Simulation summary

At the r²SCAN+rVV10 level, the reaction OH* + CF3COOH → O2CCF3* + H2O (surface group's replacement) on hydroxylated β-Ga2O3(010), with 5.8 terminal OH and 5.8 bridging OH per nm² (1.37 nm² cell) shows a ΔZPE_ads before reaction of -0.03 eV and a change in the reaction energy on including ZPE, for separated reactants going to separated products of -0.09 eV.
According to r²SCAN+rVV10, the etch step CH3F(g) → CH3 (on 1 O) + F (on 1 Ir) (CH3F breaking its C-F bond) on clean IrO2(110) surface (simulation cell with a 1.20 nm² cross-section parallel to the surface) has a zero-point energy correction to the pre-reaction adsorption energy of 0.07 eV and a zero-point contribution to the reaction energy, referenced to the separated reactants and taken to the product of 0.09 eV.
According to r²SCAN+rVV10, the reaction AsCl3(g) → AsCl2* + Cl* (dissociative adsorption) at the two atoms of one dimer (bare Si and bare Si) on H-terminated Si(001)-(2×1) except at the reaction site (cell cross-section 2.36 nm² parallel to the surface) has a ΔZPE_ads before reaction of 0.01 eV and a ΔE_ZPE of the product state, referenced to the separated reactants of 0.04 eV.
According to r²SCAN+rVV10, the etch step (*O)3SiF + CHF3(g) → (*O)2SiF2 + *OCHF2 (CHF3 breaking the Si-O back bond) on amorphous SiO2 with 4.1 OH per nm² (at the Si that starts bonded to F at 1.58, O at 1.60, O at 1.61 and O at 1.63 Å, whose 1.63 Å bond breaks, 1.45 nm² cell) (remark: one patch of a glass that a learned potential made; one site of one small amorphous model; the reference surface relaxed to a lower form; the surface is metastable, as it has a lower form) has a ZPE correction to E_ads (before reaction) of 0.02 eV and a vibrational zero-point correction to the product energy with respect to the infinitely separated reactants of 0.02 eV.
According to r²SCAN+rVV10, the reaction NH3(g) + CH3* → NH2* + CH4(g) (exchange with a surface group; the molecule's H atom bonds to the surface group's C atom, and the rest of the molecule stays on the surface) at a surface Ga atom on GaN (11-20) surface, otherwise clean (co-adsorbed H on an adjacent N, slab supercell with 1.14 nm² surface area per side) has a ΔZPE_ads before reaction of 0.14 eV and a change in the reaction energy on including ZPE, for separated reactants going to separated products of -0.01 eV.
At the r²SCAN+rVV10 level, the ligand transfer F* + AlCl(CH3)2 → Cl* + AlF(CH3)2, which hands Cl to a top In atom (originally bonded to 6 F) on (01-12) facet of InF3 (simulation cell with a 1.17 nm² cross-section parallel to the surface) shows a zero-point energy correction to the pre-reaction adsorption energy of 0.06 eV.
According to r²SCAN+rVV10, the reaction O-H* + Hf(OtBu)4 → O-Hf(OtBu)3* + tBuOH (first ligand exchange) on hydroxylated monoclinic HfO2(-111), with 2.3 terminal OH and 2.3 bridging OH per nm² (1.31 nm² cell) has a ΔZPE_ads before reaction of -0.02 eV and a change in the reaction energy on including ZPE, for separated reactants going to separated products of 0.00 eV.
At the r²SCAN+rVV10 level, the reaction N-H* + SiH(NMe2)3 → N-SiH(NMe2)2* + HNMe2 (first ligand exchange) on AlN(10-10), outermost Al atoms each bonded to one NH2, outermost N atoms each bonded to one H (cell cross-section 0.93 nm² parallel to the surface) shows a ΔZPE_ads before reaction of 0.01 eV.
According to r²SCAN+rVV10, the reaction AlMe3 → AlMe2* + Me* (dissociative adsorption) on bare amorphous InGaZnO4 (1.16 nm² cell) (remark: one patch of a glass that a learned potential made) has a ZPE correction to E_ads (before reaction) of 0.08 eV and a zero-point correction to the reaction energy (from the separated reactants to the product) of 0.09 eV.
At the r²SCAN+rVV10 level, the etch step HBr(g) → Br (on 1 Si) + H (on 1 N) (HBr splitting its H-Br bond, starting over Si and N) on Si3N4(0001) (β phase, bare surface) (simulation cell with a 1.50 nm² cross-section parallel to the surface) (remark: the surface is metastable, as it has a lower form) shows a zero-point energy correction to the pre-reaction adsorption energy of 0.07 eV and a zero-point contribution to the reaction energy, referenced to the separated reactants and taken to the product of 0.18 eV.
According to r²SCAN+rVV10, the reaction Hf(NMe2)4 → Hf(NMe2)3* + NMe2* (dissociative adsorption) on GaAs(110) clean surface (cell cross-section 1.35 nm² parallel to the surface) has a ΔZPE_ads before reaction of 0.06 eV and a ΔE_ZPE of the product state, referenced to the separated reactants of 0.03 eV.
According to r²SCAN+rVV10, the reaction SiH2Cl2(g) → SiH2Cl* + Cl* (dissociative adsorption; the two halves go to facing atoms of two dimer rows) at whichever two nearby dimer atoms give the lowest path (bare Ge and bare Ge) on clean (001) surface of germanium with 2×1 periodicity (cell cross-section 2.56 nm² parallel to the surface) has a ΔZPE_ads before reaction of 0.01 eV and a ΔE_ZPE of the product state, referenced to the separated reactants of 0.01 eV.
According to r²SCAN+rVV10, the reaction AlCl3(g) → AlCl2* + Cl* (dissociative adsorption; AlCl2 goes to the C atom and Cl to the Si atom) at an atom of a step's edge and the lower terrace's nearest (bare C and bare Si) on 4H-polytype SiC, (0001) surface with bilayer steps, remaining dangling bonds terminated by H (cell cross-section 2.62 nm² parallel to the surface) has a ΔZPE_ads before reaction of 0.07 eV.
According to r²SCAN+rVV10, the reaction BH3(g) → BH2* + H* (dissociative adsorption; BH2 goes to the B atom and H to the Ge atom) at the two atoms of one dimer (bare Ge and bare B) on clean Ge(001)-2×1 (2.56 nm² cell) has a ΔZPE_ads before reaction of 0.13 eV and a ΔE_ZPE of the product state, referenced to the separated reactants of 0.06 eV.
At the r²SCAN+rVV10 level, the reaction O-HfCl3* + H2O → O-HfCl2(OH)* + HCl (co-reactant's ligand exchange; following O-H* + HfCl4 → O-HfCl3* + HCl; the grafted Hf is bonded to two O and one OH of the surface) on amorphous Ta2O5 with 4.7 OH per nm² (1.27 nm² cell) (remark: one patch of a glass that a learned potential made) shows a ΔZPE_ads before reaction of 0.11 eV.
At the r²SCAN+rVV10 level, the etch step (*Ge)(*GeCl)(*Si)SiCl + Cl2(g) → (*Ge)(*GeCl)SiCl2 + *SiCl (Cl2 breaking the Si-Si back bond) on Si0.5Ge0.5(100)-(2×1), with one Cl on each dimer atom (simulation cell with a 1.22 nm² cross-section parallel to the surface) (remark: one random arrangement of the alloy) shows a zero-point energy correction to the pre-reaction adsorption energy of 0.01 eV and a zero-point contribution to the reaction energy, referenced to the separated reactants and taken to the product of 0.04 eV.